Calculated properties

CrMo₃C₂N₂ (P3m1) by HSE06 (remark: doubtful: it includes the strain energy of another functional's geometry) => formation energy per atom -0.10 eV/atom
Ag₅Cu₃ (Pmm2) by LDA (remark: doubtful: it includes the strain energy of another functional's geometry) => formation energy per atom 0.10 eV/atom
CrMo₅Ge₂ (P4̄m2) by OFR2 (remark: doubtful: it includes the strain energy of another functional's geometry) => formation energy per atom -0.11 eV/atom
Y2ScN3 (Immm) by LDA (remark: doubtful: it includes the strain energy of another functional's geometry) => formation energy per atom -2.11 eV/atom